DFT results

MgHgTe₂ (C2/c, no. 15) was studied in r2SCAN+rVV10, where its electron effective mass along c equals 0.32 m_0, its m_e* along b equals 0.55 m_0 and its conduction-band effective mass along the bc-plane normal equals 0.56 m_0.
Within r2SCAN+rVV10, Pd(O₂)Cl₂ (P1̄, no. 2) is found to have a m_e*[100] of 0.67 m_0 and an electron effective mass along c of 9.8 m_0.
Within r2SCAN+rVV10, C9H12N4O2S (C2/m) is found to have an electron effective mass at 9° from the a axis of 2.6 m_0, a m_e* along b of 8.6 m_0 and an effective mass of electrons at an angle of 9° to the normal of the ab plane of 8.8 m_0.
Ca₃Sb₂Te₂S₄ (R3̄m, no. 166) was studied in r2SCAN+rVV10, where its in-plane electron effective mass m*_ab equals 0.20 m_0 and its electron effective mass along c equals 4.5 m_0.
Within r2SCAN+rVV10, NaTcCl₅ (C2/c, no. 15) is found to have an electron effective mass along c of 0.61 m_0 and a conduction-band effective mass along the bc-plane normal of 33 m_0.
Within r2SCAN, SrTeO₄ (C2/c, no. 15) is found to have an electron effective mass along c of 0.40 m_0, a m_e* along b of 0.47 m_0 and a conduction-band effective mass along the bc-plane normal of 0.63 m_0.
Rb₄KCuSb₂ (R3̄m, no. 166) was studied in r2SCAN+rVV10, where its in-plane electron effective mass m*_ab equals 0.23 m_0 and its electron effective mass along c equals 0.21 m_0.
Within r2SCAN+rVV10, Ba2PaBr8 (C2/m) is found to have an electron effective mass along c of 2.1 m_0 and a m_e* along b of 19 m_0.
Within r2SCAN+U, CaLaCrTiO₆ (Pc, no. 7) is found to have a m_e* along b of 0.78 m_0, a m_e*[100] of 1.0 m_0 and an out-of-plane (⊥ ab) electron effective mass m* of 15 m_0.
Within r2SCAN, NdCuW2O8 (P-1) is found to have an electron effective mass at 12° from [011] of 1.0 m_0, an electron effective mass at 8° from [011̄] of 1.4 m_0 and an effective mass of conduction electrons along a direction inclined 8° to the reciprocal lattice vector a* of 5.7 m_0.
RbAgBe2F6 (C2/c) was studied in r2SCAN, where its out-of-plane (⊥ ab) electron effective mass m* equals 0.71 m_0, its m_e* along b equals 0.88 m_0 and its m_e*[100] equals 0.93 m_0.
Within r2SCAN, NaAcBe₂H₈ (P3̄, no. 147) is found to have an in-plane electron effective mass m*_ab of 2.0 m_0 and an electron effective mass along c of 4.6 m_0.
Within r2SCAN+U, HgCdNiF6 (P-31c) is found to have an in-plane electron effective mass m*_ab of 0.47 m_0 and an electron effective mass along c of 0.53 m_0.
Ag₂NiGaF₇ weberite was studied in r2SCAN+U, where its m_e*[100] equals 0.50 m_0, its m_e* along b equals 0.52 m_0 and its electron effective mass along c equals 0.54 m_0.
KBaUS4 (I4mm) was studied in r2SCAN+rVV10, where its in-plane electron effective mass m*_ab equals 3.2 m_0 and its electron effective mass along c equals 34 m_0.
AcSeS (P21/c) was studied in r2SCAN+rVV10, where its m_e* along b equals 0.34 m_0, its effective mass m_n* for electrons 2° away from the c axis equals 0.35 m_0 and its effective mass of conduction electrons along a direction inclined 2° to the reciprocal lattice vector a* equals 0.51 m_0.
Within r2SCAN+rVV10, K₂MgNp₂Se₆ (C2/m, no. 12) is found to have a m_e*[100] of 16 m_0 and a m_e* along b of 18 m_0.
Within r2SCAN+rVV10, K(NH₃)₂NH₂ (C222₁, no. 20) is found to have a m_e* along b of 0.42 m_0, a m_e*[100] of 0.51 m_0 and an electron effective mass along c of 0.52 m_0.
Within r2SCAN+U+rVV10, SnV₂Br₆ (C2/m, no. 12) is found to have a m_e* along b of 1.0 m_0, a m_e*[100] of 1.3 m_0 and an out-of-plane (⊥ ab) electron effective mass m* of 15 m_0.
Mn2(OH)2BrCl (P3m1) was studied in r2SCAN+U+rVV10, where its in-plane electron effective mass m*_ab equals 0.41 m_0 and its electron effective mass along c equals 0.33 m_0.
CaPuO₂I (P2₁/m, no. 11) was studied in r2SCAN, where its m_e* along b equals 2.0 m_0.
Cs₃Pr₂SmTe₆ (C2/m, no. 12) was studied in r2SCAN+rVV10, where its m_e* along b equals 0.42 m_0, its m_e*[100] equals 0.42 m_0 and its out-of-plane (⊥ ab) electron effective mass m* equals 0.64 m_0.
Within r2SCAN+rVV10, InAlSeS₂ (Cmc2₁, no. 36) is found to have a m_e*[100] of 0.30 m_0, a m_e* along b of 0.33 m_0 and an electron effective mass along c of 0.35 m_0.
Within r2SCAN, La2O3 (R-3) is found to have an in-plane electron effective mass m*_ab of 0.76 m_0 and an electron effective mass along c of 0.56 m_0.
CdInCrS₄ (Imma, no. 74) was studied in r2SCAN, where its m_e*[100] equals 0.68 m_0, its m_e* along b equals 0.68 m_0 and its electron effective mass along c equals 2.2 m_0.
Within r2SCAN+rVV10, K₂Cu₂ThTe₄ (C2/m, no. 12) is found to have a m_e* along b of 0.40 m_0, an effective mass m_n* for electrons 2° away from the c axis of 0.42 m_0 and an effective mass of conduction electrons along a direction inclined 2° to the reciprocal lattice vector a* of 4.0 m_0.
RbK₂GdCr₂O₈ (C2, no. 5) was studied in r2SCAN+U, where its effective mass of conduction electrons along a direction inclined 5° to the reciprocal lattice vector a* equals 5.7 m_0, its effective mass m_n* for electrons 5° away from the c axis equals 10 m_0 and its m_e* along b equals 12 m_0.
Ca2LaAgF8 (I4/mmm) was studied in r2SCAN, where its in-plane electron effective mass m*_ab equals 0.62 m_0 and its electron effective mass along c equals 0.68 m_0.
CsAgB₂Br₈ (P3̄, no. 147) was studied in r2SCAN+rVV10, where its in-plane electron effective mass m*_ab equals 0.52 m_0 and its electron effective mass along c equals 0.48 m_0.
AlBr₃·6H₂O (R3̄c, no. 167) was studied in r2SCAN+rVV10, where its in-plane electron effective mass m*_ab equals 0.39 m_0 and its electron effective mass along c equals 0.43 m_0.
Within r2SCAN+U, Ga₂V₄O₉ (C2/c, no. 15) is found to have a m_e* along b of 3.1 m_0 and an out-of-plane (⊥ ab) electron effective mass m* of 4.9 m_0.
Within r2SCAN, LaSc(AsO₄)₂ (P3̄m1, no. 164) is found to have an in-plane electron effective mass m*_ab of 0.94 m_0 and an electron effective mass along c of 7.0 m_0.